Simulation summary

compound  space group  system  method  remark  result  observed
orthorhombic CaTiO3  Pnma  -  QSGW with the vertex  -  vertex-corrected QSGW band gap 4.76 eV; smallest direct gap in vertex-corrected quasiparticle self-consistent GW 4.76 eV  band gap 3.5 eV (approximate value), smallest direct gap 3.5 eV (orthorhombic perovskite, Gamma-Gamma, approximate)
Cu2SiSe3  Cc  -  DFT-r2SCAN  -  cell volume per atom 20.7 Å³ per atom  -
Mg16CdAl12  I-43m  (110) surface  DFT-r2SCAN  -  surface energy 0.71 J m-2  -
TiMoN2  P-6m2  -  DFT-r2SCAN  the magnetic order is undecided  maximum local magnetic moment 0.17 Bohr magnetons; magnetisation μ0M 0.10 T; abs(P(EF)) 24 %; energy by which FM order is favored over the best competing order -0.7 meV per magnetic atom  -
CdSe  Fm-3m  spin polarisation off  r2SCAN+rVV10  -  theoretical density 7.03 g/cm³; cohesive energy of the solid 2.68 eV/atom; DOS(EF) 0.043 per eV per atom  CdSe (P63mc): density 5.74 g/cm³ (300 K), cohesive energy 108.8 kcal/mol (atomization energy per formula unit)
Cu8Si  I4/mmm  -  r2SCAN+rVV10  -  theoretical density 8.70 g/cm³; energy relative to competing phases 15 meV per atom; cohesive energy of the solid 4.24 eV/atom; DOS(EF) 0.29 per eV per atom  -
CdZn15Ge16O48  R3  -  r2SCANh  -  computed SOC-corrected band gap 4.18 eV; theoretical density 6.36 g/cm³; energy relative to competing phases 21 meV per atom  -
(221)-oriented Ta2CrRe surface  Fm-3m  spin polarisation off  DFT-r2SCAN  -  surface energy 3.51 J m-2  -